formula  symmetry  system  theory  remark  me* [m₀]
ordered MgSn0.5Si0.5N2  P21  -  GGA-PBE  -  0.27
AlInO3  Cm  -  GGA-PBE  -  0.27
Al12As8P3Sb  Cm  -  r²SCAN  doubtful  0.33
N5NbTa2  Cmc21  -  GGA-PBEsol  -  0.38
Ge2HfSi3N8  Pm  -  GGA-PBE  -  0.43
ordered GaSe0.5S0.5  P63mc  two-dimensional crystal, 2L  r2SCAN+D3(BJ)  -  0.44
In2N4ScY  Pmm2  -  GGA-PBEsol  -  0.22
ordered Zn0.5Cd0.5Al2Se4  C2  -  mBJ  -  0.25